r2SCAN predicts that LiMg2Tl in Fm-3m has a Tl 6s projected DOS at the Fermi level (states/eV per Tl atom) of 0.049 and a Tl 6p projected DOS at the Fermi level (states/eV per Tl atom) of 0.33.

r²SCAN+rVV10 gives Y2Sc2BiSb in I4mm a N(EF) with SOC of 0.78 per eV per atom.

r2SCAN predicts that orthorhombic CoInAs in Pmn21, no. 31 has a barycentre of the filled part of the As 4s band referenced to the Fermi energy of -11.39 eV, an occupation n_4p per As atom of 3.4 and a barycentre of the filled part of the As 4p band referenced to the Fermi energy of -3.78 eV.

r2SCAN gives tetragonal CaScGe in P4/nmm, no. 129 a plasma energy of 1.04 eV, an rms band velocity at the Fermi level of 2.89 ×10⁵ m/s, a bulk resistivity × electron mean free path of 135 ×10⁻¹⁶ Ω m², a lowest free-carrier plasma energy of 0.79 eV, a maximum plasma frequency of 1.14 eV and a ρ0λ along the best axis of 116 ×10⁻¹⁶ Ω m².

r2SCAN gives tetragonal CaIr4Sn6 in I-42m, no. 121 an abs. cross section per particle volume (small sphere in water, 400–700 nm) of 7.6 μm²/μm³ and an abs. cross section per particle volume (small sphere in water, 700–1350 nm) of 4.6 μm²/μm³.

r2SCAN gives orthorhombic CaPt2Al4 in Pnma, no. 62 an occupation n_5d per Pt atom of 9.1, a barycentre of the filled part of the Pt 5d band referenced to the Fermi energy of -4.16 eV, an occupation n_3p per Al atom of 2.2 and a barycentre of the filled part of the Al 3p band referenced to the Fermi energy of -3.44 eV.

r2SCAN predicts that tetragonal CaZrMn4Si4 in P4/mmm, no. 123 has a Vzz(Ca) of -1.80 ×10²¹ V/m², an EFG asymmetry parameter η at the Ca site of 0.00, a modulus of the calcium nuclear quadrupole coupling e²Qq/h of 1.78 MHz, a highest nuclear quadrupole resonance frequency of calcium of 0.381 MHz, a Vzz(Zr) of -4.29 ×10²¹ V/m² and an EFG asymmetry parameter η at the Zr site of 0.00.

r²SCAN+rVV10 predicts that triclinic C16H14Cl2N2O2 in P-1, no. 2 has an effective mass of holes at an angle of 3° to [01−1] of 4.0 m_0, an effective mass of holes at an angle of 21° to [110] of 21 m_0 and a mh* (23° from a*) of 48 m_0.

r2SCAN predicts that cubic Hf3GeO8 in P-43m, no. 215 has an elastic tensor component C11 of 413 GPa, an elastic tensor component C12 of 166 GPa and an elastic tensor component C44 of 85.6 GPa.

HSE06 predicts that hexagonal YBr2F in P63/mmc, no. 194 has a calculated direct gap Eg^dir of 4.95 eV, a bandgap calculated with spin–orbit coupling (SOC) of 4.81 eV and a calculated minimum vertical band gap in the presence of SOC of 4.81 eV.

r2SCAN predicts that hexagonal Hf3NiPt2Zn3 in P-62m, no. 189 has an interband part of Im ε(ω) at a photon energy of 0.5 eV of 90, an interband part of Im ε(ω) at a photon energy of 0.75 eV of 53, an interband part of Im ε(ω) at a photon energy of 1 eV of 30, an interband part of Im ε(ω) at a photon energy of 1.25 eV of 20, an interband part of Im ε(ω) at a photon energy of 1.5 eV of 17 and an interband part of Im ε(ω) at a photon energy of 2 eV of 27.

r2SCAN gives tetragonal Sc2RuIn2 in I4/mmm, no. 139 an occupation n_5p per In atom of 2.1 and a barycentre of the filled part of the In 5p band referenced to the Fermi energy of -3.42 eV.

r²SCAN+rVV10 shifted to the HSE06 gap predicts that tetragonal KMgBi in P4/nmm, no. 129 has a calculated absorption edge offset above Eg of 0.08 eV, a direct optical absorption onset E_onset at 10 μm⁻¹ of 2.23 eV, a direct optical absorption coefficient α at λ = 589 nm of 7.2 per μm and an ideal PCE at 0.5 μm absorber thickness (direct transitions only) of 28.6 %.

r2SCAN gives monoclinic Sr2CaF7 in C2/m, no. 12 a molecular-field ordering temperature of 52 K, a TCW of 52 K and an energy width of the spin-wave spectrum of 52 meV.

r2SCAN predicts that hexagonal SrPd3AuIn in P-6m2, no. 187 has an enthalpy of formation of -0.62 eV per atom.

r2SCAN predicts that monoclinic Pd8AlTe2 in C2/m, no. 12 has an interband part of Im ε(ω) at a photon energy of 0.5 eV of 80, an interband part of Im ε(ω) at a photon energy of 0.75 eV of 44, an interband part of Im ε(ω) at a photon energy of 1 eV of 35, an interband part of Im ε(ω) at a photon energy of 1.25 eV of 30, an interband part of Im ε(ω) at a photon energy of 1.5 eV of 22 and an interband part of Im ε(ω) at a photon energy of 2 eV of 17.